First-principles data

InP (F-43m) at a substitutional Be doping level of 7.3×10²⁰ cm⁻³ (In-site dopant fraction x = 3.7%), periodically arranged neutral impurities, cell dimensions from r2SCAN+rVV10 for the undoped crystal, no spin-orbit interaction by LAK on r2SCAN geometries (remark: the same calculation in HSE06 missed its lab check) => calculated bandgap shift upon doping, measured between the host-like band edges 0.002 eV
InP (F-43m) at a substitutional Be doping level of 6.1×10²⁰ cm⁻³ (In-site dopant fraction x = 3.12%), periodically arranged neutral impurities, cell dimensions from r2SCAN+rVV10 for the undoped crystal, no spin-orbit interaction by LAK on r2SCAN geometries (remark: the same calculation in HSE06 missed its lab check) => calculated bandgap shift upon doping, measured between the host-like band edges -0.006 eV
3C-SiC (F-43m) with Al on 3.12% of the Si sites (1.5×10²¹ cm⁻³), periodic array of neutral dopants, at the undoped r2SCAN lattice, no spin-orbit coupling by HSE06 on r2SCAN geometries (remark: this method missed its lab check) => calculated bandgap shift upon doping, measured between the host-like band edges -0.056 eV
3C-SiC:P (F-43m, [P] = 3.0×10²¹ cm⁻³, 6.25% of C sites), non-SOC calculation, ordered array of neutral impurities, host at its undoped r2SCAN lattice constants by HSE06 on r2SCAN geometries (remark: this method missed its lab check) => calculated bandgap shift upon doping, measured between the host-like band edges -0.294 eV
InAs (F-43m) at a substitutional Ge doping level of 2.8×10²⁰ cm⁻³ (As-site dopant fraction x = 1.56%), periodically arranged neutral impurities, cell dimensions from r2SCAN+rVV10 for the undoped crystal, no spin-orbit interaction by DFT (r2SCAN) (remark: the same calculation in HSE06 missed its lab check) => calculated bandgap shift upon doping, measured between the host-like band edges -0.035 eV
P63mc 4H-SiC with 2.08% Al occupancy of the Si sublattice (1.0×10²¹ cm⁻³), periodically repeated neutral dopants, h site coordinated by 4 C, r2SCAN lattice constants of the pristine host, site symmetry 3m, no SOC by HSE06 on r2SCAN geometries (remark: this method missed its lab check; another form is close in energy, and other methods may prefer it) => calculated bandgap shift upon doping, measured between the host-like band edges -0.063 eV
InAs (F-43m) with 6.25% of the As atoms replaced by Bi (1.1×10²¹ cm⁻³), periodically arranged neutral impurities, cell dimensions from r2SCAN+rVV10 for the undoped crystal, no spin-orbit interaction by HSE06 on r2SCAN geometries (remark: this method missed its lab check) => calculated bandgap shift upon doping, measured between the host-like band edges -0.075 eV
SnO2 (P42/mnm) with W on 4.17% of the Sn sites (1.1×10²¹ cm⁻³), periodic array of neutral dopants, at the undoped r2SCAN lattice, no spin-orbit coupling by HSE06 on r2SCAN geometries (remark: this method missed its lab check; dopant states pin the Fermi level, so the carrier count is an estimate) => calculated bandgap shift upon doping, measured between the host-like band edges 0.054 eV
Si (Fd-3m) with As on 1.56% of the Si sites (7.7×10²⁰ cm⁻³), periodic array of neutral dopants, at the undoped r2SCAN lattice, no spin-orbit coupling by HSE06 on r2SCAN geometries (remark: this method missed its lab check) => calculated bandgap shift upon doping, measured between the host-like band edges -0.028 eV
GaAs (F-43m) at a substitutional Se doping level of 8.1×10²⁰ cm⁻³ (As-site dopant fraction x = 3.7%), non-SOC calculation, ordered array of neutral impurities, host at its undoped r2SCAN lattice constants by LAK on r2SCAN geometries (remark: the same calculation in HSE06 missed its lab check) => calculated bandgap shift upon doping, measured between the host-like band edges -0.091 eV
InGaZnO4 (R3m) with W on 11.1% of the Ga sites (1.4×10²¹ cm⁻³), crystal with Ga and Zn in separate layers, periodic array of neutral dopants, at the undoped r2SCAN lattice, site symmetry m, no spin-orbit coupling by HSE06 on r2SCAN geometries (remark: this method missed its lab check; another form is close in energy, and other methods may prefer it) => calculated bandgap shift upon doping, measured between the host-like band edges -0.064 eV
boron-doped Si3Ge (P-4m2) containing 7.5×10²⁰ cm⁻³ of substitutional B_Ge (6.25% of that sublattice), periodically doped ordered alloy, neutral impurities, r2SCAN cell parameters from before doping, excluding SOC by DFT (r2SCAN) (remark: the same calculation in HSE06 missed its lab check) => calculated bandgap shift upon doping, measured between the host-like band edges 0.012 eV
InP (F-43m) at a substitutional Cd doping level of 6.1×10²⁰ cm⁻³ (In-site dopant fraction x = 3.12%), periodically arranged neutral impurities, cell dimensions from r2SCAN+rVV10 for the undoped crystal, no spin-orbit interaction by TASK on r2SCAN geometries (remark: the same calculation in HSE06 missed its lab check) => calculated bandgap shift upon doping, measured between the host-like band edges -0.025 eV
hexagonal ZnO (P63mc) with Br substituting for 2.78% of the O atoms (1.2×10²¹ cm⁻³), non-SOC calculation, ordered array of neutral impurities, host at its undoped r2SCAN lattice constants by HSE06 on r2SCAN geometries (remark: this method missed its lab check) => calculated bandgap shift upon doping, measured between the host-like band edges -0.105 eV
InAs (F-43m) with 6.25% of the In atoms replaced by Y (1.1×10²¹ cm⁻³), periodically arranged neutral impurities, cell dimensions from r2SCAN+rVV10 for the undoped crystal, no spin-orbit interaction by DFT (r2SCAN) (remark: the same calculation in HSE06 missed its lab check) => calculated bandgap shift upon doping, measured between the host-like band edges 0.339 eV
Ge-doped InGaZnO4 (R3m, 25% of Ga sites substituted, 3.1×10²¹ cm⁻³), periodically doped crystal, Ga and Zn segregated by layer, neutral dopants, cell held at the pristine r2SCAN size and shape, no spin-orbit interaction by LAK on r2SCAN geometries (remark: the same calculation in HSE06 missed its lab check) => calculated bandgap shift upon doping, measured between the host-like band edges -0.149 eV